Calculated properties

We ran r2SCAN+rVV10 on the reaction Ti(NMe2)4 → Ti(NMe2)3* + NMe2* (Ti(NMe2)4 = tetrakis(dimethylamido)titanium) on amorphous TiO2 with 4.1 OH per nm² (1.46 nm² cell) (remark: one patch of a glass that a learned potential made) and found that its Ti-O distance at the transition state (a bond that the reaction forms) is 2.19 Å, its N-Ti distance at the transition state (a bond that the reaction forms) is 1.98 Å, its Ti-N distance at the transition state (a bond that the reaction breaks) is 2.77 Å and its lower bound on the transition state's imaginary frequency is 32 cm-1. We ran RPBE ΔSCF on r2SCAN+rVV10 geometries on an F atom (in F4W; bonded to W) of the adsorbed product of the step WF5* → WF4* + F* (earlier: WF6 dissociates at its bond to F) on Mo(110) (clean surface) (adsorbed at a surface density of 0.89 × 10¹⁴ per cm²) (remark: its lab check passed, but had no case like this; the product may have lower forms) and found that its core-level F 1s binding energy (from the Fermi level, calibrated to one measured line) is 684.71 eV.